Simulation summary

Task: estimate the PBE result for Cd4HgS5 (I-4m2).
Answer: unit-cell edge length a 4.208 Å, lattice parameter c 29.68 Å, ρ_calc 5.122 g cm⁻³, mean nearest-neighbour (NN) spacing 2.572 Å and shortest interatomic distance 2.568 Å
When Cd4HgS5 (phase not stated) is measured, the density is 5.492 g/cm³ (orthorhombic, X-ray density from lattice parameters).

Task: estimate the PBEsol result for orthorhombic TaWMo (Fmm2).
Answer: unit-cell edge length a 3.174 Å, length of lattice vector b 4.531 Å, lattice parameter c 13.41 Å, ρ_calc 15.87 g cm⁻³, mean nearest-neighbour (NN) spacing 2.711 Å and shortest interatomic distance 2.687 Å